DFT results

| crystal | space group | functional | result |
|---|---|---|---|
| AsIn2P | P3m1 | r²SCAN+rVV10 | shear modulus (Hill average) 30.57 GPa; Young's modulus (Hill average) 79.28 GPa; elastic constant C11 109.2 GPa; elastic constant C12 48.24 GPa; elastic constant C13 35.52 GPa; elastic constant C33 128.2 GPa |
| C3GeSi4 | P-43m | PET-MAD-S 1.6 (machine-learned potential) | shear modulus (Hill average) 130.2 GPa; Young's modulus (Hill average) 309.3 GPa; energy of mixing from SiGe and SiC in the F-43m structure 417.4 meV/atom; Poisson's ratio (Hill average) 0.188; Vickers hardness (empirical estimate) 19.65 GPa; longitudinal speed of sound in a polycrystal 9.623 km/s |